Within PET-MAD-S 1.6 (machine-learned potential), rhombohedral BiAlO3 (-1.2% uniaxial deformation along [11-20]) is found to have an elastic strain energy of 1.266 meV atom⁻¹ and a uniaxial stress σ (positive in tension) of -2.916 GPa.

Within r²SCAN, BaTi2O5 [C2/m] (at 4 GPa) is found to have a me* of 0.90 m₀.

Within PBEsol, Ca1 Mn2 Sb2 [P-3m1] (remark: not the ground state) is found to have a cell volume per atom of 23 Å^3/atom.

Within PBEsol, Ge1 Hf1 Mg2 O6 [R3] (+2.4% uniaxial deformation along [0001]) is found to have a directionally averaged hole effective mass (harmonic mean) of 1.541 m₀, an elastic strain energy of 3.618 meV atom⁻¹ and a uniaxial stress σ (positive in tension) of 4.919 GPa.